Calculated properties

Formula; Space group; System; Functional; Result
Tl3GeTe3; P-1; -; HSE06 with spin-orbit coupling where it matters, over all directions; conduction-band effective mass 0.40 m0
Ga2SrSb2O7; R32; -; hybrid DFT (HSE06); V/N 17.1 A^3/atom
CdMgTeSe; R3m; -; r²SCAN+rVV10; "r2SCAN-BTE κl ∥ a at 300 K 7.05 W/m·K; κph(300 K) parallel to b from the Peierls–Boltzmann equation at the r²SCAN level 7.05 W/m·K; c-axis κ_lat at 300 K from first-principles Boltzmann transport (r²SCAN) 5.53 W/m·K; Λ50 at 300 K (phonon BTE, r2SCAN) 48.6 nm; isotopically pure average lattice thermal conductivity at 300 K (r2SCAN, BTE) 6.73 W/m·K; four-phonon (4ph) share of scattering among the phonons responsible for heat transport at 300 K from the Peierls–Boltzmann equation in r2SCAN 24.3 %"
Cd2P2O7 (cadmium diphosphate); P-1; (011) surface; r²SCAN+rVV10; γ_surf 0.61 J/m^2
Cd3Pt2Ho2; Cmmm; (010) surface; DFT (r2SCAN); γ_surf 0.88 J/m^2
BiMoO4; Cmcm; -; hybrid DFT (HSE06); calculated bandgap 0.00 eV
In2S (diindium sulfide); P-3m1; -; PBEsol with the coupling to phonons; electronic heat capacity coefficient γel 4.16 mJ/(mol K²)
InLa3Te6; Cmc2_1; -; Boltzmann equation in r²SCAN+rVV10; "fractional contribution of intermode tunnelling to κph at T = 300 K from the phonon Boltzmann equation in r2SCAN 7.65 %; anisotropy factor κ_lat(max)/κ_lat(min) at T = 300 K from the BTE with the r2SCAN meta-GGA 1.19; r2SCAN BTE phonon thermal conductivity κph in the direction of poorest heat conduction at 300 K 1.36 W/m·K; mean fractional phonon linewidth at T = 300 K from r²SCAN Boltzmann transport calculations 1.38 %; average κL at 300 K (BTE, r2SCAN) 1.50 W/m·K"